[DFT-r2SCAN] HfZrO4 [Pc], Sc substitutional on Hf complexed with an O vacancy defect, O position, neighbour shell 2 Hf + 2 Zr averaging 2.19 Å, spin moment 1 μB at q = -2, 0 μB at q = -3, metastable at q = -3 (remark: the pair isn't bound at some charges; one charge would lose its carrier to a band): mass-weighted displacement ΔQ between the charge states (-2/-3) = 1.69 amu^½ Å, largest displacement of an atom between the charge states (-2/-3) = 0.10 Å
[r2SCAN+rVV10//rev-vdW-DF2] N2H4* dissociation to NH2NH* + H* on CH2CHCH2/Ru(0001) with 2.9 CH2CHCH2 species/nm², supercell area of 1.02 nm² (remark: not checked against measurements): reaction energy (each species adsorbed separately) = -0.97 eV
[transition-state theory on HSE06-D3(BJ)//r2SCAN+rVV10] α-cristobalite SiO2(101) surface with 4.9 single silanol groups/nm², reaction O-SiI3* + H2O → O-SiI2(OH)* + HI (co-reactant's ligand exchange; following O-H* + SiI4 → O-SiI3* + HI; the grafted Si is bonded to one O of the surface), cell area 1.63 nm² (remark: r2SCAN+rVV10 missed its lab check on barriers): log10 of the rate of crossing the barrier in s⁻¹ (from the gas at 1 Torr, per free site, 100 °C) = -1.2, log10 of the rate of crossing the barrier in s⁻¹ (from the gas at 1 Torr, per free site, 200 °C) = -0.8, log10 of the rate of crossing the barrier in s⁻¹ (from the gas at 1 Torr, per free site, 300 °C) = -0.5, log10 of the rate of crossing the barrier in s⁻¹ (from the gas at 1 Torr, per free site, 400 °C) = -0.3, log10 of the rate constant of crossing the barrier in s⁻¹ (from the adsorbed state, 100 °C) = 0.4, log10 of the rate constant of crossing the barrier in s⁻¹ (from the adsorbed state, 200 °C) = 2.7
[DFT-HSE06] near-interface interstitial H atom in the Al2SiO5-on-GaN(0001) stack, 2.4 Å into the GaN from interface 2, the N face, (000-1), of GaN against Al2SiO5, bonded to 1 Ga + 1 N at charge +1, bonded to 2 Ga at charge -1 (remark: one site in one model; one charge is only metastable; this method missed its lab check; includes rebonding): vertical level above valence band of GaN (charge 0 to +1) = 0.03 eV, relaxation energy after the vertical transition (charge 0 to +1) = 4.59 eV, mass-weighted displacement ΔQ between the charge states (+1/0) = 7.2 amu^½ Å